Simulation summary

ScCp3 adsorbed on Al/Sc-terminated Al3Sc(111) precovered with 10.3 Sc per nm², supercell area of 2.03 nm²; RPBE//rev-vdW-DF2 (remark: the same calculation in rev-vdW-DF2 missed its lab check on clean surfaces; an adsorbed state may be short-lived; it may split as it lands); adsorbate binding energy (negative = attractive) -0.79 eV
the aqueous cleavage of the Ge-Si bond of Ge(OH)2-Si on an edge of a ten-atom cage cut from silicon and capped with H, as on a (100) face, with Si elsewhere (a cluster model of SiGe) by F⁻, 3 further explicit waters, etchant at 1 mol/L, associative path; PBE0-D3(BJ)/SMD//B3LYP-D4 (remark: this method missed its lab check); Gibbs free energy of association of the separated reactants into the reactant complex at 25 °C 18.6 kJ mol⁻¹; G(TS1) − G(separated reactants) for Ge–F formation at 25 °C 55.8 kJ mol⁻¹; Gibbs free energy of the first intermediate (adduct) relative to the separated reactants at 25 °C 43.2 kJ mol⁻¹; G_rel of intermediate 2 after bond scission and attachment of a new group to the center (25 °C, reference: separated reactants) 98.5 kJ mol⁻¹; free energy of the third activated complex (H transfer) relative to the sum of the individual reactant free energies at 25 °C 115.9 kJ mol⁻¹; Gibbs free energy change from the separated reactants to the product complex at 25 °C 60.1 kJ mol⁻¹
clean GaN(10-10) surface with one substitutional magnesium atom at the nearest like top-layer site not directly bonded to the reacting site, reaction Ga(CH3)3(g) → Ga(CH3)2* + CH3* (dissociative adsorption; Ga(CH3)2 goes to the N atom and CH3 to the Ga atom) at two bonded surface atoms (bare Ga and bare N), 1.32 nm² supercell; r2SCAN+rVV10 (remark: this method missed its lab check on barriers; a lower path may exist); activation energy with respect to the adsorbed reactant 0.06 eV; saddle-point energy relative to the separated reactants -1.81 eV; energy barrier of the reverse step 0.60 eV
NO adsorbate on the unpassivated Ta-terminated θ-TaN(0001) surface, coverage 1.12 per nm², reacted: split into N (on Ta) and O (on Ta), 1 N-O bond opened; rev-vdW-DF2 (remark: the same calculation in r2SCAN+rVV10 missed its lab check; the surface is metastable, as it has a lower form; other products may be lower); adsorption energy of the reacted state relative to the gas-phase molecule (negative if exothermic) -9.14 eV
β-Si3N4 in P63/m, vacancy on Si's site, charge -4; HSE06 (partly with r2SCAN force constants) + T-matrix (remark: not checked against measurements; the defect's scattering is probably a little low; a charged defect's resonance can depend on the cell's size; this method makes the pure crystal's conductivity far too high; a lower structure may have been missed; this charge state may not be the stable one); lowest resonance frequency in phonon scattering from the phase shifts, including broad resonances 5.1 THz
individual Pb atom on the (110) surface of Cu; r2SCAN+rVV10 (remark: this method missed its lab check on barriers); ΔE_hop, easy direction 0.211 eV; second-lowest directional hopping barrier for surface diffusion 1.072 eV; adatom–surface atom exchange barrier, Eex 0.429 eV
orthorhombic rhodium monosilicide in Pnma, No. 62, substitutional Ca on the Rh site (CaRh); DFT-r2SCAN (remark: not checked against measurements); dissolution energy of Ca with elemental bulk Ca and Rh as reference states 3.61 eV
gaseous Ni(dmae)2, name: bis(2-dimethylaminoethoxo)nickel; r2SCAN-D4//ωB97X-D3(BJ) (remark: not checked against measurements); vertical ionization potential 5.93 eV; IP_ad 5.73 eV; adiabatic electron affinity (AEA) -0.02 eV; VDE of the anion 0.50 eV
hexagonal titanium carbosilicide in P63/mmc, No. 194, interstitial O (O_i) diffusion, kick-out configuration with O in place of C at the energy minimum, transport in the fastest direction, lying within the (001) plane; r2SCAN + harmonic transition-state theory (remark: not checked against measurements; the lowest interstitial has a host atom off its site, which may take a high barrier to reach; most of the impurity would be trapped at vacancies, so a measured diffusivity would be lower; reaching this path from the most stable site may cost more); log10 of the diffusion coefficient in m²/s at 100 °C -22.7; log10 of the diffusion coefficient in m²/s at 400 °C -15.5; log10 of the diffusion coefficient in m²/s at 800 °C -12.2; effective activation energy of diffusivity, −kB d(ln D)/d(1/T), at 400 °C 1.19 eV; log₁₀[D₀/(m² s⁻¹)] at 400 °C -6.6
a-In–Ga–Zn–O with cation ratio In:Ga:Zn = 3:2:1, O atom (neighbours Ga at 1.83 Å (which has 4 O), In at 2.10 Å (6 O), In at 2.20 Å (6 O)), sample 2, generated by quenching, no defect introduced, smeared by 1 eV, energy axis anchored to the peak position measured for ZnO; r2SCAN with half a core hole (remark: not checked against measurements; a learned potential made the glass); oxygen K-edge photoabsorption cross section at peak 1 of 3 0.98 Mb; maximum cross-section σ_max of O K-edge absorption peak 2 of 3 1.38 Mb; σ_peak (O K-edge XAS, peak 3 of 3) 0.76 Mb
aqueous equilibrium [Ce(C5H7O2)(H2O)6]³⁺ + H2O ⇌ [Ce(C5H7O2)(OH)(H2O)6]²⁺ + H⁺, ligand, in any protonation state: acetylacetonate; r2SCAN-D4/SMD//B3LYP-D4 with 12 explicit outer waters (remark: the same calculation in ωB97M-V/SMD missed its lab check; the method's mean absolute error on like measurements is 2.6 log units); acidity constant pK_a at 25 °C 1.9
hydroxylated α-Al2O3(1-102), with 4.1 terminal OH and 4.1 bridging OH per nm², after adsorbing 3.3 HCl per nm², reaction HCl(g) → HCl(surface, split or whole), 1.22 nm² supercell; r2SCAN+rVV10 (remark: not checked against measurements; the starting surface has a lower form); integral reaction energy at this coverage, averaged from zero coverage -2.11 eV; coverage-averaged reaction energy, 1.6 nm⁻² → this coverage -1.90 eV
combined attack of HF and H3O⁺ on an Al(OH)F(H2O)-OAl(OH)2(H2O) cluster representing Al2O3 with Al–O bond rupture in aqueous medium, reactants plus 3 explicit H2O, preformed etchant complex conc. 1 M, incoming group attaches to the metal first; ωB97M-V/SMD//B3LYP-D4 (remark: this method missed its lab check; the change with temperature is unreliable; the metal has fewer neighbors than in many solids, so may react far more easily than its film; the metal may hold too few waters; ωB97M-V's barriers on metals are below measured ones; forms with a further bridge, which can be much lower, were left out); activation free energy at 80 °C (largest rise from the reactants or any earlier minimum) 37.6 kJ mol⁻¹; log10 of the per-bond transition state theory rate in s⁻¹ at 80 °C with 1 M preformed etchant complex 7.3
the aqueous cleavage of the Ge-O bond of Ge(GeH3)3-OGeH3 (a cluster model of germanium's native oxide) by H2O2 (keeping its O-O bond), 3 further explicit waters, etchant at 1 mol/L, an alternative to the lowest path found, associative path; PBE0-D3(BJ)/SMD//B3LYP-D4 (remark: this method missed its lab check; rough, as a constrained structure stands in for a saddle); activation free energy at 25 °C (largest rise from the reactants or any earlier minimum) 113.5 kJ mol⁻¹
cubic yttrium sesquioxide, Ge–Ca complex (GeY–CaY), charge +1, spin 1/2, on the Y site with 6 O at a mean 2.28 Å and the Y site with 6 O at a mean 2.28 Å, about C1 symmetry, nucleus: Ge with 4 O at 1.79 to 1.82 Å, part of the defect, 2.93 Å from the atom with the most spin; r2SCAN on HSE06 geometries; ⁷³Ge NQCC (eQV_zz/h) 19.9 MHz; site spin magnetisation (Voronoi-cell integration) -0.004 electrons
trigonal yttrium oxide fluoride, substitutional Cd on the Y site (CdY); r2SCAN with HSE06 band edges (remark: the carriers may be the host's own; a charge may not be stable; a further charge may be stable; this method missed its lab check); most positive stable charge 1 e